CHCHCCHC* on Co(0001) by rev-vdW-DF2 -> shortest C-Co distance (adsorbate C, surface Co) 1.85 Å, longest C-C bond length in the adsorbate 1.44 Å, longest C-H bond length in the adsorbate 1.12 Å